DFT results

Q: What does r2SCAN give for Sc₄Co₃Pt [R-3m]?
A: The mean Bader basin volume (Sc) is 10.6 Å³, the mean Bader basin volume (Co) is 19.9 Å³ and the mean Bader basin volume (Pt) is 27.2 Å³.

Q: What does r2SCAN give for SrCaSn [P4/nmm]?
A: The hole mass (in the ab plane) is 0.67 m_e and the hole mass (along c) is 6.3 m_e.

Task: estimate the r2SCAN result for TbDyCu₂O₂Se₂ [P4mm].
Answer: distance to the next valence band 0.00 eV

Task: estimate the r2SCAN result for KSr₃PtO₆ [R-3c].
Answer: mean Bader charge (K) 0.78 e, mean Bader charge (Sr) 1.60 e, mean Bader charge (Pt) 1.61 e and mean Bader charge (O) -1.20 e

Task: estimate the r2SCAN+rVV10 shifted to the HSE06 gap result for C7H10S2 [Fdd2].
Answer: refractive index at 589 nm (along a) 1.80, refractive index at 589 nm (along b) 1.74 and refractive index at 589 nm (along c) 1.77

Task: estimate the r2SCAN result for V₄InAlC₂ [P-6m2] (remark: metallic, and in good metals electrons carry most of the heat).
Answer: electronic thermal conductivity by Wiedemann Franz at 300 K 29 W/(m K), bulk over shear modulus 1.38, longitudinal sound speed 7.47 km/s, transverse sound speed 4.53 km/s, mean sound speed 5.01 km/s, Debye temperature 642 K and minimum lattice thermal conductivity 1.7 W/(m K)

Task: estimate the r2SCAN + spin-orbit coupling result for KAg₂YCl₆ [R3].
Answer: valence spin splitting 3 meV, valence spin splitting coefficient α 0.11 eV Å and conduction spin splitting 0.00 meV

Q: What does r2SCAN give for Sr2Pd4Bi3 [Cmce]?
A: The plasma frequency is 3.02 eV, the rms Fermi velocity is 5.07 ×10⁵ m/s, the resistivity times mean free path is 29.7 ×10⁻¹⁶ Ω m², the lowest plasma frequency is 2.97 eV, the highest plasma frequency is 3.05 eV and the resistivity times mean free path along best axis is 27.9 ×10⁻¹⁶ Ω m².